First-principles data

[optB88-vdW//rev-vdW-DF2] SiClOCH3/HfSi(210) adsorption system (Si-terminated surface, crystal axes chosen so that b < c < a) (remark: the same calculation in rev-vdW-DF2 missed its lab check): ΔEf (references: CH4(g), H2O(g), SiH4(g), HCl(g), H2(g)) = -1.82 eV
[hybrid DFT (HSE06)] H interstitial near the Ge(111) interface with GeO2, 1.5 Å into the amorphous GeO2 from interface 1, bonded to 1 O at charge +1, bonded to 1 O at charge -1, Fermi level at the VBM of Ge, against H2 molecules (remark: one site in one model; the H stays a proton, with its electrons on the stack's own atoms; not checked against measurements): defect formation energy in charge state 0 = 0.29 eV, defect formation energy in charge state -1 = 0.91 eV
[HISS] F on O's site in amorphous In-Ga oxide (In:Ga = 1:2), mean over sites, Fermi level at the conduction band minimum, against ½F2 and ½O2 (remark: a learned potential made the glass; not checked against measurements; some sites trap no further electrons): formation energy in charge state +1 = -0.10 eV
[HISS] Si vacancy near the interface of pseudomorphic Si on Si0.75Ge0.25(001), 2.1 Å into the Si0.75Ge0.25 from interface 1, at a site bonded to 4 Si, Fermi level at the VBM of Si0.75Ge0.25, against Si (remark: one site in one model; a nearby site is lower; a lower state of another sort isn't counted; not checked against measurements): defect formation energy in charge state +2 = 4.62 eV, defect formation energy in charge state +1 = 4.59 eV, defect formation energy in charge state 0 = 4.92 eV, defect formation energy in charge state -1 = 5.53 eV
[RPBE//rev-vdW-DF2] Rh(cod)Cp adsorbed on Rh(100), cod: 1,5-cyclooctadiene (remark: the same calculation in rev-vdW-DF2 missed its lab check): formation energy (against Rh(cod)Cp(g)) = -0.28 eV, formation energy with Rh(s), CH4(g) and H2(g) as reference states = 15.56 eV
[optB88-vdW//rev-vdW-DF2] Cu(CH3C(CH2)CH3) adsorbed on Al/Cu-terminated η2-CuAl(001) (axes b < c < a) (remark: the same calculation in rev-vdW-DF2 missed its lab check): formation energy with Cu(s), CH4(g) and H2(g) as reference states = 2.71 eV
[rev-vdW-DF2] Ru(C2H5)F4 adsorbed on Al/Ru-terminated RuAl(110) (remark: this method missed its lab check; some starts fell apart, so it may be short-lived): formation energy taking Ru(s), CH4(g), HF(g) and H2(g) as the reference states = 0.03 eV
[DFT (r2SCAN)] O-site Cl in amorphous Ga-Zn mixed oxide ([Ga]:[Zn] = 1:1), O site with bonds to Ga (1.85, 1.89 Å) and Zn (1.97 Å) before defect formation, εF at the CBM, μ = ½E(Cl2) and ½E(O2) (remark: a learned potential made the glass; not checked against measurements; one site in one model): formation energy in charge state +1 = 1.95 eV
[DFT (r2SCAN)] an O vacancy near the interface of amorphous La2O3 on amorphous HfO2, 2.3 Å into the amorphous HfO2 from interface 1, at a site bonded to 3 Hf, Fermi level at the VBM of amorphous La2O3, against O2 molecules (remark: one site in one model; not checked against measurements): defect formation energy in charge state +1 = 2.96 eV, defect formation energy in charge state 0 = 5.88 eV
[rev-vdW-DF2] Sc(N(CH3)2) adsorbed on Sc/Si-terminated ScSi(010) (axes c < a < b) (remark: this method missed its lab check): formation energy taking Sc(s), CH4(g), NH3(g) and H2(g) as the reference states = 1.25 eV
[rev-vdW-DF2] Ti(CH3)2* on TiSi2(131) (C54 phase, Si/Ti termination, cell with a < b < c) (remark: this method missed its lab check): formation energy with Ti(s), CH4(g) and H2(g) as reference states = -0.79 eV
[hybrid DFT (HSE06)] O-vacancy defect near the interface between Al2SiO5 and GaN(0001), 2.5 Å into the amorphous Al2SiO5 from interface 2, the N face, (000-1), of GaN against Al2SiO5, at a site bonded to 1 Al + 1 Si, Fermi level at the VBM of GaN, against O2 molecules (remark: one site in one model; not converged with the cell's size; not checked against measurements): defect formation energy in charge state +1 = 2.94 eV, defect formation energy in charge state 0 = 4.99 eV
[DFT (r2SCAN)] near-interfacial V_O center in the SiO2 (amorphous)/β-Ga2O3(010) stack, 4.3 Å into the amorphous SiO2 from interface 1, at a site bonded to 2 Si, Fermi level at the VBM of β-Ga2O3, against O2 molecules (remark: one site in one model; a nearby site is lower; a lower state of another sort isn't counted; not converged with the cell's size; not checked against measurements): defect formation energy in charge state +2 = 2.43 eV
[DFT (r2SCAN)] interstitial O in amorphous Ga-Zn oxide (Ga:Zn = 5:1), at a site where it rests at charge 0 as a peroxide ion, with O bonded to Ga at 1.98 Å, Zn at 2.02 Å, and O bonded to Ga at 1.89 Å, Zn at 2.06 Å, Fermi level at the conduction band minimum, against ½O2 (remark: a learned potential made the glass; not checked against measurements, and a related check on crystals missed; a single hole may be bound too weakly; one site in one model): formation energy in charge state -1 = -0.35 eV
[DFT (r2SCAN)] interstitial hydrogen near the interface between amorphous HfO2 and the underlying amorphous In2O3, a-HfO2, 2.1 Å from interface 1, 1 O (q = +1) or 2 Hf + 1 In (q = -1) neighbors, EF at a-In2O3 VBM, chemical potential from the H2 molecule (remark: one site in one model; not checked against measurements): defect formation energy in charge state +1 = -2.49 eV
[DFT (r2SCAN)] one Cl atom replacing one O atom in amorphous In-Ga-Zn oxide (In:Ga:Zn atomic ratio 1:1:2), O site coordinated by two Zn (1.98, 2.13 Å) and two In (2.11, 2.21 Å) in the pristine host, Fermi level at CBM, relative to ½Cl2 and ½O2 (remark: a learned potential made the glass; not checked against measurements; one site in one model; includes a lasting rearrangement of the glass): formation energy in charge state +1 = 1.45 eV
[optB88-vdW//rev-vdW-DF2] SiH3SiH2 adsorbed on Si-terminated TaSi2(10-12) precovered with 3.9 N(CH3)2 per nm², 1.53 nm² cell (remark: the same calculation in rev-vdW-DF2 missed its lab check on clean surfaces; the surface itself rearranges; an adsorbed state may be short-lived): formation energy w.r.t. SiH4(g) + H2(g) = -0.76 eV, shift in adsorption energy vs. the clean surface (positive if weaker) = 0.24 eV
[r2SCAN+rVV10//rev-vdW-DF2] atomic H adsorbed on Ru(10-15) precovered with 1.2 cymene per nm², 1.69 nm² cell, cymene: p-cymene (remark: the same calculation in rev-vdW-DF2 missed its lab check on clean surfaces): energy of formation from H2(g) = -1.08 eV
[rev-vdW-DF2] CH3CH2C on Ir(100) (remark: this method missed its lab check): formation energy w.r.t. CH4(g) + H2(g) = 1.12 eV
[RPBE//rev-vdW-DF2] Hf(CH3)(NH3)Cp2 adsorbed on Hf/N-terminated HfN(100) (remark: the same calculation in rev-vdW-DF2 missed its lab check): formation energy taking Hf(s), CH4(g), NH3(g) and H2(g) as the reference states = 12.68 eV
[hybrid DFT (HSE06)] self-trapped holes (a peroxide at charge +2) in amorphous In-Zn oxide (In:Zn = 5:1), on atoms within a few Å of an O site at the top of the valence band, originally bonded to Zn at 1.94 Å, In at 2.08 Å, In at 2.11 Å, Zn at 2.18 Å, Fermi level at the conduction band minimum, against the perfect film (remark: a learned potential made the glass; not checked against measurements, and a related check on crystals missed; one site in one model): formation energy in charge state +2 = 0.73 eV
[RPBE//rev-vdW-DF2] SiH2CH3 adsorbed on Ni/Si-terminated NiSi(010) (axes b < a < c) (remark: the same calculation in rev-vdW-DF2 missed its lab check; a bond is so stretched that an adsorbate may be little more than its pieces; some starts fell apart, so it may be short-lived): formation energy taking CH4(g), SiH4(g) and H2(g) as reference states = -0.20 eV
[hybrid DFT (HSE06)] hydrogen interstitial near the interface between monoclinic ZrO2(001) and amorphous SiO2, 0.1 Å into the amorphous SiO2 from interface 1, bonded to 1 O at charge +1, bonded to 1 Si + 1 Zr at charge -1, Fermi level at the VBM of monoclinic ZrO2, against H2 molecules (remark: one site in one model; the H stays a proton, with its electrons on the stack's own atoms; a charge may be bound only by the small cell; not checked against measurements): defect formation energy in charge state 0 = 1.55 eV
[RPBE//rev-vdW-DF2] atomic Si adsorbed on Ru/Si-terminated CsCl-type RuSi(110) precovered with 14.4 Si per nm², in-plane cell area 0.97 nm² (remark: the same calculation in rev-vdW-DF2 missed its lab check on clean surfaces; the surface itself rearranges; an adsorbed state may be short-lived): formation energy w.r.t. SiH4(g) + H2(g) = 0.34 eV, shift in adsorption energy vs. the clean surface (positive if weaker) = 0.08 eV